Task: estimate the DD-r2SCAN result for a F-for-O substitution in ordered Hf₀.₅Zr₀.₅O₂ (space group Pc) (at an O site coordinated by 1 Hf and 2 Zr (mean distance 2.11 Å), magnetic moment 0 μB in charge state +1 and 1 μB in charge state 0, metastable configuration in charge state +1) (remark: the host also self-traps holes; such values missed their lab check).
Answer: emission linewidth at 0 K for hole capture by the 0 charge state 0.57 eV

Q: What does HISS give for a pair made of a B-for-Si substitution and a Si-on-N antisite defect in beta-Si₃N₄ (space group P6₃/m) (N sublattice position coordinated by 3 Si atoms, mean separation 1.74 Å, total spin magnetization 1 μB (charge state -1), 0 μB (charge state -2), metastable state of the -1 defect) (remark: one charge is never the lowest (negative U); the same atoms are lower as another defect; such values missed their lab check)?
A: The emission FWHM at 0 K for electron capture in charge state -1 is 0.51 eV and the emission linewidth at 0 K for hole capture by the -2 charge state is 0.53 eV.

Q: What does DFT-HSE06 give for a pair made of a P-for-Si substitution and a vacant Ge site in zincblende Si₀.₅Ge₀.₅ (space group F4̄3m) (ordered-alloy cell, N↑ − N↓ equivalent to 0 μB with defect charge -1 and 1 μB with defect charge -2) (remark: the same atoms are lower as another defect; such values missed their lab check)?
A: The emission linewidth at 0 K for hole capture by the -2 charge state is 0.11 eV.

Q: What does HISS give for a pair made of a Mg-for-Si substitution and a vacant Si site in 4H-SiC (space group P6₃mc) (both defects at cubic (k) sites of the Si sublattice, net magnetic moment 1 μB when the charge is +1 and 0 μB when it is 0) (remark: the spin is unsure; may be a broken-symmetry spin state; the same atoms are lower as another defect; such values missed their lab check)?
A: The emission FWHM at 0 K for electron capture in charge state +1 is 0.45 eV.

Q: What does DD-r2SCAN give for a Ni-for-Ge substitution in rutile GeO₂ (total magnetization (μB): 0 for q = 0, 1 for q = -1) (remark: such values missed their lab check)?
A: The emission FWHM at 0 K for electron capture in charge state 0 is 0.66 eV.

Q: What does DFT-HSE06 give for a pair made of a N-for-As substitution and an interstitial H atom in zincblende GaAs (space group F4̄3m) (total magnetization (μB): 0 for q = +1, 1 for q = 0) (remark: such values missed their lab check)?
A: The emission linewidth at 0 K for hole capture by the 0 charge state is 0.19 eV.

Q: What does DFT-r2SCAN give for a pair made of a Sn substitutional and a Zn substitutional in diamond cubic Si (space group Fd3̄m) (total magnetization (μB): 0 for q = 0, 1 for q = -1) (remark: such values missed their lab check)?
A: The emission FWHM at 0 K for electron capture in charge state 0 is 0.10 eV and the emission linewidth at 0 K for hole capture by the -1 charge state is 0.07 eV.

Task: estimate the DFT-r2SCAN result for a N-for-O substitution in polar orthorhombic HfO₂ (space group Pca2₁) (O sublattice position coordinated by 4 Hf atoms, mean separation 2.18 Å, total spin magnetization 1 μB (charge state 0), 0 μB (charge state -1), metastable state of the 0 defect) (remark: such values missed their lab check).
Answer: emission FWHM at 0 K for electron capture in charge state 0 0.52 eV

Task: estimate the DD-r2SCAN result for interstitial N in BN (space group F-43m) (net spin 2 μB at charge +1 and 1 μB at charge 0) (remark: such values missed their lab check).
Answer: emission FWHM at 0 K for electron capture in charge state +1 0.56 eV and emission linewidth at 0 K for hole capture by the 0 charge state 0.65 eV

Q: What does DD-r2SCAN give for interstitial Ta in wurtzite GaN (space group P63mc) (net spin 0 μB at charge +5 and 1 μB at charge +4) (remark: the same atoms are lower as another defect; an unsure charge correction; such values missed their lab check)?
A: The emission FWHM at 0 K for electron capture in charge state +5 is 0.42 eV.

Task: estimate the DFT-HSE06 result for a C-for-Al substitution in 2H-AlN (N↑ − N↓ equivalent to 1 μB at q = -2 and 0 μB at q = -3, higher-lying local minimum at q = -2) (remark: one charge is never the lowest (negative U); such values missed their lab check).
Answer: emission linewidth at 0 K for hole capture by the -3 charge state 0.60 eV

Task: estimate the DFT-HSE06 result for a Ni-for-Si substitution in sinoite (Si₂N₂O) (total magnetization (μB): 4 for q = 0, 3 for q = -1) (remark: the spin is unsure; such values missed their lab check).
Answer: emission FWHM at 0 K for electron capture in charge state 0 0.62 eV